crystal  space group  system  method  remark  ionization energy [eV]
AlPSiS  -  neutral Si monovacancy in a sheet, 48 atoms per supercell  r2SCAN  doubtful  5.98
Pb4STe3  C2/m  (100) surface, 21.8 Å film  LDA  -  5.18
Rb2AgVSe4  Fddd  (1 0 0)-oriented surface, t_film = 7.4 Å  r2SCAN+rVV10  -  4.09
RbBeCl3  Cmc21  (0 1 0)-oriented surface, t_film = 13.7 Å  PBEsol  -  6.80
Y2Ti2O5S2  I4/mmm  (101) surface, 3.7 Å film  EV93  -  5.58
SrSeO4  Cmcm  (0 0 1)-oriented surface, t_film = 11.3 Å  HSE06  -  8.47
Hf2N2O  P21/m  (0 1 0)-oriented surface, t_film = 5.1 Å  LDA  -  4.25
stannite-type Cu2CdSiTe4  -  (1 0 0)-oriented surface, t_film = 12.2 Å  HSE06  -  5.72
CdSbI  P21/m  sheet, 1 layer  TASK  -  5.39
PbHg4Se5  Imm2  (1 0 0)-oriented surface, t_film = 6.6 Å  PBEsol  -  5.12
In4GaP4As  I-4m2  (100) surface, 4.1 Å film  HISS+SOC  -  5.82
Sc2Te3  Fddd  (001) surface, 12.2 Å film  HISS  -  5.61
Ga3AlP3Sb  R3m  (11-20) surface, 7.9 Å film  sX-LDA  -  5.49
IrIn2O6  P42/mnm  (001) surface, 19.7 Å film  HSE06  -  5.52
BaNiF4  Cmc21  (0 1 0)-oriented surface, t_film = 21.6 Å  PBEsol  -  5.58
Zn3S2Se  P3m1  (11-20)-oriented surface, t_film = 7.7 Å  PBEsol  -  5.92
Cs2CaCdI6  P-3m1  (10-10) surface, 21.4 Å film  r2SCAN+D4  -  5.72
Cs2SnCl3Br  I4mm  (1 0 0)-oriented surface, t_film = 11.0 Å  HISS+SOC  -  5.51
Rb2HOCl  P21/m  (0 1 0)-oriented surface, t_film = 8.8 Å  TASK  -  4.88
1T-VBr2  -  isolated sheet, layer count 2  rVV10  not the ground state  4.74
Rb3CrH6  Fm-3m  (1 1 0)-oriented surface, t_film = 9.3 Å  r2SCAN+rVV10  -  3.80
ordered Hf0.5Zr0.5STe  -  isolated sheet  LAK  -  5.10
MgTeMoO6  P21212  isolated sheet, layer count 2  r2SCAN  -  8.18
Tl2SeBr6  I4/m  (101) surface, 5.9 Å film  GAM  -  6.53